WC-type zirconium monosulfide, treated as non-magnetic
functional: r2SCAN
calculated energy band gap: 0.0 eV
measured: ZrS (NaCl type, Fm-3m): band gap = 0 eV (a metal, no gap)

(S4)(BBr4)2 (space group No. 12)
functional: r²SCAN+D4
calculated energy band gap: 0.9 eV

RbKGdTaO5 (space group No. 129)
functional: r2SCAN
calculated energy band gap: 3.7 eV

KAgPdF6 (space group No. 156)
functional: r2SCAN
calculated energy band gap: 2.0 eV

KMn2H5 (space group No. 150)
functional: r2SCAN
calculated energy band gap: 2.3 eV

Ca2CoNiGe4 (space group No. 11)
functional: r2SCAN
calculated energy band gap: 0.0 eV

Li3AlN2 (lithium aluminum nitride) (space group No. 224)
functional: HSE06
calculated energy band gap: 3.5 eV
measured: Li3AlN2 (cubic, Ia-3): band gap = 4.4 eV

Ba2LuBiO6 (space group No. 148)
functional: PBE
calculated energy band gap: 1.6 eV

Lu2NbO5(OH) (space group No. 2)
functional: r2SCAN
calculated energy band gap: 3.8 eV

Ca8Mg8Ti3Si5O32 (space group No. 6)
functional: r²SCANh
calculated energy band gap: 6.1 eV

NdPd2O4 (space group No. 88)
functional: PBE
remark: 4f levels left out
calculated energy band gap: 0.0 eV

KCaCl3 (potassium calcium chloride) (space group No. 148)
functional: HSE06
calculated energy band gap: 7.0 eV

Lu2HfO4S (space group No. 36)
functional: HSE06
calculated energy band gap: 4.7 eV

NaNiF4 (space group Cmc21)
functional: HSE06
calculated energy band gap: 1.9 eV

Na3Mg2Cd4P5 (space group No. 166)
functional: HSE06
calculated energy band gap: 1.1 eV

LiCuAl2Se4 (space group No. 7)
functional: HSE06
calculated energy band gap: 3.1 eV

BeZn2As2 (space group No. 115)
functional: r2SCAN
calculated energy band gap: 0.0 eV

Co4As9Te3 (space group No. 146)
functional: PBE
calculated energy band gap: 0.0 eV

NaPF6 (space group R-3)
functional: HSE06
calculated energy band gap: 9.8 eV

NaZnP (space group No. 129)
functional: DD-RSH-CAM with spin-orbit coupling
calculated energy band gap: 2.2 eV

LaCu4Be2 (space group No. 139)
functional: r2SCAN
calculated energy band gap: 0.0 eV

KCd4P3 (space group No. 166)
functional: HSE06
calculated energy band gap: 0.6 eV

Y2PtTe3 (space group No. 156)
functional: PBE
calculated energy band gap: 0.3 eV

CsRb2Au3P2 (space group No. 166)
functional: HSE06
calculated energy band gap: 1.8 eV